Crystal & System & Method & Remark & EV − EF [eV] & Distance of the Fermi level below the bottom of the conduction band [eV] \\
\hline
Nb-substituted 2H-MoSe2 (P63/mmc, 3.12% of Mo replaced, N_Nb = 5.0×10²⁰ cm⁻³) & bulk layered crystal, periodic array of neutral dopants, at the undoped r2SCAN+rVV10 lattice, no spin-orbit coupling & TASK on r2SCAN+rVV10 geometries & not checked against measurements; the sampled k-points may miss some valleys & 0.222 & 1.408 \\